Calculated properties

DFT (LDA) run on rock-salt MgO:B with 4 B substituting for Mg and 2 Mg vacancies, 16 formula units, energetically preferred among the configurations studied, no residual stress, space group No. 8 (Cm), a ≤ b ≤ c (pseudocubic), monodomain at 0 K with strain held fixed (remark: not checked against measurements; the rock-salt cell is partly reconstructed; r2SCAN+rVV10 misses the rise in permittivity seen in real (Be,Mg)O films) finished: secant permittivity along c between ±1 MV/cm = 7.64, ΔPc at 1 MV/cm = 0.59 μC/cm², stored energy density at 1 MV/cm along the c axis = 0.29 J/cm³
r2SCAN+rVV10 run on a-MgSiO3, one Kr atom, site of lowest insertion energy in one supercell, nearest atom of the unperturbed glass 2.3 Å from its center, tightest contact Kr–O 2.71 Å (remark: not checked against measurements; a learned potential made the glass) finished: dissolution energy (referenced to the free gas, negative if favorable) = 1.11 eV, solution-energy zero-point correction ΔE_ZPE = 0.02 eV
hybrid DFT (HSE06) run on sapphire (aluminum oxide), pair made of a hafnium atom occupying an aluminum lattice site and a germanium atom occupying an aluminum lattice site, charge +1, spin 1/2, about C3 symmetry, nucleus: Al with 6 O at 1.83 to 1.98 Å, 3.4 Å from the atom with the most spin, mean of 3 alike (remark: this charge is never the stable one; the isotropic part lacks core polarization) finished: ²⁷Al principal hyperfine constant Aii (smallest in magnitude) = 4.17 MHz, intermediate-magnitude principal value of the ²⁷Al hyperfine tensor = 4.33 MHz, ²⁷Al principal hyperfine constant Aii (largest in magnitude) = 6.35 MHz
r2SCAN+rVV10 run on amorphous SiO2 with 4.1 OH per nm², band of the bend of OH bonded to Si (mixed with the motion of the slab's own bonds; the 3rd highest in wavenumber of 3 such; one mode per cell) at the reacting site before the step O-H* + O-Hf(OH)3* → (O)2Hf(OH)2* + H2O (earlier: HfCl4 binds at O-H and loses Cl as HCl, then H2O replaces the grafted group's Cl with OH, releasing HCl (three times)), 1.5 nm² cell (remark: one small patch, and a learned potential made the glass) finished: assigned motion's contribution to the vibrational band = 73 %
r2SCAN+rVV10 run on polar Pca2₁ HfO2 containing Pr on 6.25% of cation sites together with compensating O-site vacancies on 1.56% of O sites, fully relaxed, one Hf30Pr2O63 SQS, uniform shift-across (SA) switching path through Pbcm, O passing through the cation planes finished: anion switching displacement relative to the cations (mean) = 0.694 angstrom, effective charge of an anion over its travel = -2.04 e
DFT (LDA) run on tetragonal P42/nmc ZrO2 with Nd substituting 6.25% of the cation sites and charge-compensating vacancies on 1.56% of the O sites, lattice-matched to the polar phase's (001) plane under 0% biaxial strain, own minimum-energy orientation, cation disorder from a single Zr30Nd2O63 SQS (remark: not checked against measurements) finished: tr(ε∞)/3 = 5.47
rev-vdW-DF2//r2SCAN+rVV10 run on fluorinated monoclinic ZrO2(-111), with 18.0 F per nm², reaction Zr* + 4 F* + 3 Hacnac(g) → Zr vacancy + ZrF(acnac)3(g) + 3 HF(g) (acnac = 4-iminopent-2-en-2-olate) at a top Zr atom (originally bonded to 6 F; already out on the surface, 6.4 Å from its lattice site), in a rebuilt form of the surface, 1.33 nm² cell (remark: r2SCAN+rVV10 missed its lab check on which materials etch; the last uptake includes an O atom's return to its site; the surface has many rebuilt forms, and lower ones may exist; the surface is metastable, as it has a lower form) finished: ΔE_rxn per atom removed (overall reaction) = 2.67 eV
r2SCAN ΔSCF run on In-Ga-Zn oxide (amorphous, 2:1:3 metal atomic ratio), O atom (neighbours Zn at 1.93 Å (which has 4 O), Zn at 2.01 Å (3 O), Zn at 2.07 Å (4 O), In at 2.21 Å (6 O); 3.2 Å from the defect) at interstitial H (charge -1; as H on metal; nearest metals Zn at 1.7 Å, Zn at 1.9 Å, Zn at 2.5 Å, Zn at 2.8 Å and Zn at 3.1 Å) (remark: not checked against measurements; a learned potential made the glass; usually not the lowest form at this charge; includes a lasting rearrangement of the glass; without the cell's charged background, about 0.2 eV higher per unit of positive charge) finished: XPS chemical shift ΔEb of the O 1s level relative to its mean in the defect-free film = -0.10 eV
hybrid DFT (HSE06) run on wurtzite zinc oxide [P63mc, #186], pair made of an oxygen vacancy defect and a silver atom occupying a zinc lattice site, charge +2, spin 1/2, about Cs symmetry, nucleus: O with 3 Zn at 1.98 to 2.01 Å and 1 Ag at 2.13 Å, 2.13 Å from the atom with the most spin finished: isotropic part of the ¹⁷O hyperfine tensor = -57.4 MHz, anisotropic ¹⁷O hyperfine coupling constant b (A∥ = a + 2b) = -42.7 MHz, ¹⁷O quadrupolar coupling constant CQ = -4.96 MHz, EFG asymmetry parameter η = 0.06, Voronoi spin population of the atom = 0.257 electrons, s-orbital spin population in the atom's PAW sphere = 0.009 electrons
HSE06 at r2SCAN's lattice run on ferroelectric orthorhombic hafnia, pair made of a silicon atom occupying a hafnium lattice site and an aluminum atom occupying a hafnium lattice site, charge -1, C1 symmetry, local vibrational mode: the highest of 3, mainly a stretch of O-Si (remark: its lab check passed, but had no case like this) finished: harmonic wavenumber ν̃ = 923 cm-1
hybrid DFT (HSE06) run on wurtzite aluminum nitride [P63mc, #186], pair made of a nitrogen vacancy defect and a germanium atom occupying an aluminum lattice site, charge -1, spin 1/2, about Cs symmetry, nucleus: Al with 3 N at 1.94 to 1.98 Å, with the most spin (remark: this charge is never the stable one; the isotropic part lacks core polarization) finished: ²⁷Al principal hyperfine constant Aii (smallest in magnitude) = 25.5 MHz, intermediate-magnitude principal value of the ²⁷Al hyperfine tensor = 36.8 MHz, ²⁷Al principal hyperfine constant Aii (largest in magnitude) = 56.7 MHz
HISS run on C on O's site with added H near the interface of amorphous SiO2 on amorphous InGaZnO4 (model 2), 3.4 Å into the amorphous InGaZnO4 from interface 2 (remark: one site in one model; includes a wider rearrangement of the stack; an unsure charge correction; its depth differs with its charge; the passivant doesn't stay bonded at the defect; not checked against measurements) finished: reaction energy for defect passivation using H2 molecules as source or sink of atoms, Fermi level at the middle of the amorphous InGaZnO4 band gap (exothermic negative) = -1.91 eV
HSE06-D3//r2SCAN+rVV10 run on SiMe3(OH) adsorbed on bare monoclinic ZrO2(-111), adsorbed without dissociation, 0.75/nm² (remark: not checked against measurements; at best metastable, as a reacted form is lower in r2SCAN+rVV10) finished: E_ads (negative for stable adsorption) = -1.85 eV
LAK on r2SCAN geometries run on amorphous In-Ga oxide (In:Ga = 1:5), O atom (bonded to 1 In and 2 Ga; 2.67 Å from the defect) at an O vacancy (charge 0; the missing O was bonded to 3 Ga; nearest metals Ga at 1.9 Å, Ga at 2.2 Å, Ga at 2.4 Å, Ga at 2.6 Å and Ga at 3.9 Å) (remark: such values missed their lab check; a learned potential made the glass) finished: C_Q(¹⁷O) = 1.67 MHz
DFT (PBEsol) run on antimony adatom on niobium (110) (remark: not checked against measurements) finished: adatom adsorption energy E_ads (gas-phase atom as zero, negative if bound) = -4.696 eV
DFT (r2SCAN) run on amorphous Ga2O3, O atom (bonded to 3 Ga; 2.93 Å from the defect) at an O vacancy with one H 3.0 Å away (charge -1; as H on metal; the missing O was bonded to 3 Ga; the metals nearest to the vacant site are Ga at 1.0 Å, Ga at 1.8 Å, Ga at 2.5 Å, Ga at 3.0 Å and Ga at 3.2 Å) (remark: such values missed their lab check; a learned potential made the glass; metals trap two of the electrons; includes a lasting rearrangement of the glass) finished: C_Q(¹⁷O) = 4.22 MHz, EFG asymmetry parameter η = 0.88
RPBE ΔSCF on r2SCAN+rVV10 geometries run on Co(0001) (clean surface), Cl atom (in BCl2; bonded to B, and to Co of the surface; one of 2 alike) of the adsorbed product of the step BCl3 → BCl2* + Cl*, coverage = 1.19/nm2 (remark: not checked against measurements; the product may have lower forms) finished: Cl 2p3/2 BE shift (after adding the work function of the surface without adsorbates, reference: Cl attached to B in BCl3 vapor) = -2.87 eV
r2SCAN+rVV10 run on Si(100)-(2×1) with the dangling bond of each dimer atom saturated by H, gain peak (mostly the antisymmetric C-H stretch of CH3 bonded to C) in the infrared difference spectrum (after less before, reacting groups only, field normal to the surface, 20 cm-1 line width) of the step Si-H* + Hf(NEt2)4 → Si-Hf(NEt2)3* + HNEt2, slab model with a cell area of 1.2 nm² (remark: the product may have lower forms) finished: band position (harmonic approximation) = 3089 cm-1
DFT (r2SCAN) run on cubic WN (tungsten mononitride) [Pm-3m, #221], chromium atom occupying a tungsten lattice site, chemical potentials bounded by the elemental phases or spontaneous vacancy formation, competing compounds not considered (remark: not checked against measurements) finished: dissolution energy of Cr from bulk Cr (W-rich) = 0.50 eV, dissolution energy of Cr from bulk Cr (N-rich) = -0.46 eV
r2SCAN+rVV10 run on F-covered Ag(100) at a coverage of 6.0 F atoms/nm², starting from the clean surface, reaction HF(g) → F(surface) + 1/2 H2(g), in-plane supercell area: 1.33 nm2 (remark: this method missed its lab check) finished: mean energy of reaction for building up this coverage from zero = -0.17 eV
binary-encounter-Bethe (BEB) theory on G0W0 levels//ωB97X-D3(BJ) run on gaseous NiF, name: nickel monofluoride (remark: not checked against measurements) finished: total electron ionization cross section at 70 eV = 5.74 Å², total electron ionization cross section at 100 eV = 6.08 Å², total electron ionization cross section at 200 eV = 5.76 Å², total electron ionization cross section at 500 eV = 4.08 Å², total electron ionization cross section at 1000 eV = 2.70 Å²
LAK on r2SCAN geometries run on amorphous indium-zinc oxide (1:1 In:Zn), Zn atom (bonded to 4 O at 1.98 to 2.08 Å), defect-free quenched configuration #5 (remark: such values missed their lab check; a learned potential made the glass; the sign means little, as η is near 1) finished: ⁶⁷Zn quadrupolar coupling constant C_Q = 16.1 MHz
DFT (r2SCAN) run on 4H-silicon carbide, pair made of a magnesium atom occupying a silicon lattice site and a beryllium atom occupying a silicon lattice site, h-site Si next to h-site Si, N↑ − N↓ equivalent to 2 μB with defect charge 0 and 1 μB with defect charge -1, not the ground-state form but a metastable one at charge -1 (remark: the spin is unsure; from an extrapolated curve; such barriers missed their lab check, and real ones can be far lower) finished: classical h⁺ capture barrier (CCD curve crossing, q_initial = -1) = 0.07 eV
RPBE//rev-vdW-DF2 run on bond-breaking step N2H4* → NH2NH* + hydrogen adatom on molybdenum (110) with a preadsorbed C6H6 density of 1.7 nm⁻², periodic surface cell of 1.75 square nanometres (remark: not checked against measurements) finished: reaction energy relative to isolated adsorbed species, without coadsorbate interactions = -1.11 eV
RPBE//rev-vdW-DF2 run on the reaction Si3H8* → SiH3SiH2SiH2* + H* on Si-terminated IrSi(011) (axes b < a < c) precovered with 5.1 F per nm², 1.57 nm² cell (remark: any barrier to entering the layer is left out) finished: apparent activation barrier, referenced to the gas-phase reactant = 0.44 eV
binary-encounter-Bethe (BEB) theory on Hartree-Fock orbitals with an ωB97M-V threshold run on gaseous Mg(NHMe)2, name: bis(methylamido)magnesium (remark: this method missed its lab check) finished: maximum total electron ionization cross section σ_max = 14.1 Å²
hybrid DFT (HSE06) run on nitrogen vacancy near the Al2O3/Al0.25Ga0.75N(0001) interface, 6.1 Å inside Al0.25Ga0.75N from its N-polar (000-1) interface with Al2O3 (interface 2), bonded to 1 Al and 3 Ga (remark: one site in one model; a metastable level; this method missed its lab check; includes rebonding) finished: vertical charge transition level above the Al0.25Ga0.75N VBM (charge +3 → +2) = 1.83 eV, relaxation energy after the vertical transition from charge +3 to +2 = 1.04 eV, vertical charge transition level above the Al0.25Ga0.75N VBM (charge +2 → +3) = -0.28 eV, relaxation energy after the vertical transition from charge +2 to +3 = 1.07 eV, total mass-weighted displacement, +3/+2 = 4.1 amu^½ Å
HISS run on wurtzite GaN [P63mc], As on N's site next to a vacancy of N, net spin 0 μB at charge +3 and 1 μB at charge +2, in a metastable form at charge +2 (remark: one charge is never the lowest (negative U); such values missed their lab check) finished: Franck–Condon relaxation energy in charge state +3 after a vertical transition from charge state +2 = 0.90 eV, HR factor, q = +3, starting at the q = +2 geometry = 41, effective vibrational energy ħΩ of the charge +3 state along the +3/+2 configuration coordinate = 19 meV, Franck–Condon relaxation energy in charge state +2 after a vertical transition from charge state +3 = 0.97 eV, HR factor, q = +2, starting at the q = +3 geometry = 40, effective vibrational energy ħΩ of the charge +2 state along the +3/+2 configuration coordinate = 21 meV
ωB97M-V/SMD//B3LYP-D4 run on first intermediate in the aqueous cleavage of the Si-C bond of SiF3-CH2F (a cluster model of a low-k film, as made or after a plasma) by acid hydrolysis with H3O⁺, 3 further explicit waters, etchant at 1 mol/L, associative path; at this point: adduct finished: Wiberg index of the scissile Si–C bond to the leaving group = 0.75, IAO charge on the central Si atom = 1.94 e, net atomic charge of the leaving C from IAO population analysis = -0.39 e, Wiberg bond order of the new Si–O bond = 0.39
PBEsol on r2SCAN geometries run on trigonal V2N (divanadium nitride) [P-31m, #162], vacancy-mediated migration of titanium, replacing vanadium, with a vanadium-site vacancy as its partner (remark: the same calculation in r2SCAN missed its lab check; a lower path may be missing) finished: activation energy for diffusion with a frozen-in vacancy concentration = 2.65 eV
DD-RSH-CAM run on hexagonal germania, argon in an interstitial position (remark: the carriers may be the host's own; a lower state may be missing; the guest may have taken a host atom's site; the host's gap may be too wide; this method missed its lab check) finished: charge-state transition level (2+/0) referenced to the VBM = 2.71 eV, charge-state transition level (2+/0) under the CBM = 5.67 eV
rev-vdW-DF2 run on I_Si in TiSi(210) (top surface layer, Si/Ti-terminated), axes b < c < a, I relaxes off the site finished: I z-coordinate relative to the top atoms of the clean slab (positive towards vacuum) = 1.35 angstrom, distance of I from the ideal lattice position = 1.56 angstrom, I–Ti NN distance = 2.79 angstrom, atoms-in-molecules (AIM) charge of iodine = -0.60 e, largest shift in a host atom's position = 0.14 angstrom